First-principles data

At the LAK on r2SCAN geometries level, an O atom (bonded to 3 Ga; 3.70 Å from the defect) at interstitial H (charge -1; as a hydroxyl; nearest metals Ga at 2.4 Å, Ga at 2.4 Å, Ga at 2.9 Å, Ga at 3.3 Å and Ga at 3.4 Å) in amorphous Ga2O3 (remark: such values missed their lab check; a learned potential made the glass; metals trap two of the electrons; includes a lasting rearrangement of the glass) shows a ¹⁷O C_Q of 5.60 MHz.